Simulation summary

Compound	Symmetry	System	Method	E_vac − E_VBM [eV]
diselenium pentoxide (Se₂O₅)	P2₁/c	(001) face, top layer O, then O and Se, from the bulk band edges	r2SCAN+rVV10	8.37
(011)-oriented As₂Fe₂H₂O₁₀Zn surface	P2₁/c	top layer 0.5 H (out of OH), then a half layer of O, a half layer of Zn, a half layer of O, OH₀.₅ (out of OH), FeO, H, O, O, As, O, O, O, Fe and O, from the bulk band edges	HSE06 hybrid DFT	8.03
fergusonite LuNbO4	C2/c	(110) surface, ending in LuO over O, from the bulk band edges	r2SCAN meta-GGA	5.91
(001)-oriented LuO₉Ru₃ surface	P2₁/m	top layer a half layer of Ru, then O, from the bulk band edges	r2SCAN meta-GGA	6.88